1. InSeCl (Cm): HSE06+D3 net moment 0.00 μB/atom
2. F3RbSZr (Pmma): r²SCAN+rVV10 net moment 0.00 μB/atom
3. B2In2O6Zr (R-3): HSE06 net moment 0.00 μB/atom
4. BiScO3 (bismuth scandium oxide) (R3m): r2SCAN net moment 0.00 μB/atom
5. NaGaO2 (sodium metagallate) (Pna2_1): r2SCAN net moment 0.00 μB/atom
6. NaOCN (sodium cyanate) (P6_3mc): r2SCAN net moment 0.00 μB/atom
7. LaPaN2Se (P3m1): r²SCAN+rVV10 net moment 0.00 μB/atom
8. Ra2ScSbO6 (Fm-3m): r2SCAN net moment 0.00 μB/atom
9. B7ReY3 (Cmcm): r²SCAN+rVV10 net moment 0.00 μB/atom
10. CsLiSO3·2H2O (Cm): r2SCAN net moment 0.00 μB/atom
11. orthorhombic magnesium germanium nitride: r²SCAN+rVV10 net moment 0.00 μB/atom
12. Cs2I6SbTl (Fm-3m): r²SCAN+rVV10 net moment 0.00 μB/atom
13. AsIn3Se3 (R3m): r²SCAN+rVV10 net moment 0.00 μB/atom
14. RbCdAs (P63/mmc): r²SCAN+rVV10 net moment 0.00 μB/atom
15. Al3Tc2Th (P6/mmm): PBE net moment 0.00 μB/atom
16. TmZn2 (Imma): r2SCAN (remark: 4f moments left out) net moment 0.00 μB/atom
17. Y2O2(CN2) (yttrium dioxymonocyanamide) (P-3m1): r²SCAN+D4 net moment 0.00 μB/atom
18. hexagonal BaTiS3 (P63/mmc): HSE06 net moment 0.00 μB/atom
19. AsGe3Na3P2 (P3m1): r2SCAN net moment 0.00 μB/atom
20. HgS2Ta (P-6m2): LDA net moment 0.00 μB/atom
21. B2Ir6Sn5 (P-62m): r²SCAN+rVV10 net moment 0.00 μB/atom
22. BiCe2NO (I-4m2): r2SCAN net moment 0.00 μB/atom
23. CdNaP (P6_3/mmc): r2SCAN net moment 0.00 μB/atom
24. Al16Ir7Li6 (Fm-3m): r2SCAN net moment 0.00 μB/atom
25. Sr(N3)2 (strontium diazide) (C2/m): r2SCAN net moment 0.00 μB/atom
26. CuH5Ti4 (I-4m2): r2SCAN net moment 0.00 μB/atom
27. BaPtSb (P63/mmc): r²SCAN+rVV10 net moment 0.00 μB/atom
28. ThOTe (thorium oxide telluride) (P4/nmm): PBEsol net moment 0.00 μB/atom
29. AlReW (P4/nmm): r2SCAN net moment 0.00 μB/atom
30. ScRh2Be3 (P6/mmm): r2SCAN (remark: the magnetic order is undecided) net moment 0.06 μB/atom
31. Al2CaN4Ta (P-3m1): r²SCAN+rVV10 net moment 0.00 μB/atom
32. H3LiN2O3 (P1): vdW-DF3-opt2 net moment 0.00 μB/atom